DFT results

| crystal | system | method | remark | ΔBE(Zn 2p) relative to the Zn mean in the defect-free film [eV] |
|---|---|---|---|---|
| amorphous InGaZnO₄ | Zn atom (neighbours O at 1.96, 1.98, 2.06, 2.16 and 2.27 Å; nearest metal Ga at 2.95 Å; 2.64 Å from the defect) at interstitial H (charge +1; as a hydroxyl; nearest metals Ga at 2.3 Å, Zn at 2.6 Å, In at 2.8 Å, In at 2.9 Å and In at 3.0 Å) | LAK ΔSCF on r2SCAN geometries | not checked against measurements; a learned potential made the glass; includes a lasting rearrangement of the glass; without the cell's charged background, about 0.2 eV higher per unit of positive charge | -0.27 |